Calculations on YSc2In3Te6 [C2/m] with MN12-SX yield a calculated band gap of 0.6 eV.

With AM05, we obtain for ReAlGe [P4/nmm] (remark: doubtful: it includes the strain energy of another functional's geometry) an E_f of -0.3 eV per atom.

With HSE, we obtain for SrMn2C2 [I4/mmm] a lowest ω_opt(Γ) (< 0 if imaginary) of 77.00 cm-1.

Calculations on NaLaSnO4 [P4/nmm] with r²SCAN yield an electron effective mass m* of 0.43 m₀.